Computed values

Q: What does PBEsol on rescaled r2SCAN geometries give for a free-standing 0.92 nm diameter [110] nanowire of Pt2Si (I4/mmm) (24 atoms per repeat, as Pt16Si8, 300 K, current along the wire) (remark: not checked against measurements; very sensitive to the Fermi level)?
A: The ballistic conductance (Fermi level shifted by -0.2 eV) is 3.95 G₀, the ballistic conductance (Fermi level shifted by -0.1 eV) is 2.80 G₀, the ballistic conductance (Fermi level shifted by +0.1 eV) is 3.63 G₀ and the ballistic conductance (Fermi level shifted by +0.2 eV) is 4.08 G₀.

Task: estimate the PBEsol + non-self-consistent spin-orbit coupling on rescaled r2SCAN geometries result for an unsupported Ø 1.49 nm nanowire with [100] axial orientation, made of Al3Hf (I4/mmm) (D022 structure, 40 atoms per repeat, as Al30Hf10, 300 K, current along the wire) (remark: not checked against measurements; partly reconstructed from the ideal cut; functionals differ widely on its moments; run without spin, though it may be magnetic).
Answer: ballistic conductance 5.47 G₀, ballistic conductance per cross-sectional area 0.245 ×10¹⁵ S/m², ratio to the bulk's ballistic conductance per area 0.477 and ratio to the bulk's conductivity (at the same constant relaxation time) 0.134

Task: estimate the PBEsol + non-self-consistent spin-orbit coupling on rescaled r2SCAN geometries result for an unsupported Ø 0.46 nm nanowire with [100] axial orientation, made of Nb (Im-3m) (3 atoms per repeat, 300 K, current along the wire) (remark: not checked against measurements; functionals differ widely on its moments).
Answer: ballistic conductance (Fermi level shifted by -0.2 eV) 3.95 G₀, ballistic conductance (Fermi level shifted by -0.1 eV) 3.99 G₀, ballistic conductance (Fermi level shifted by +0.1 eV) 2.92 G₀ and ballistic conductance (Fermi level shifted by +0.2 eV) 2.27 G₀

Q: What does RPBE on rescaled PBEsol geometries give for an unsupported Ø 0.56 nm nanowire with [111] axial orientation, made of Ni (Fm-3m) (14 atoms per repeat, 300 K, current along the wire) (remark: not checked against measurements; a lower magnetic state may have been missed)?
A: The ballistic conductance (Fermi level shifted by -0.2 eV) is 3.46 G₀, the ballistic conductance (Fermi level shifted by -0.1 eV) is 3.09 G₀, the ballistic conductance (Fermi level shifted by +0.1 eV) is 2.11 G₀ and the ballistic conductance (Fermi level shifted by +0.2 eV) is 2.58 G₀.